{"formula": "WO(OH)⁺ + O + 2e⁻ channel in electron ionization of gaseous WO2(OH)", "xc": "CCSD(T)//ωB97X-D3(BJ)", "remark": "not checked against measurements", "thermochemical threshold energy at 0 K [eV]": 15.30}
{"formula": "gas-phase dissociative electron attachment e⁻ + SiH3(NEtMe) → SiH2(NEtMe) + H⁻", "xc": "CCSD(T)//ωB97X-D3(BJ)", "remark": "not checked against measurements", "thermochemical threshold energy at 0 K [eV]": 3.06}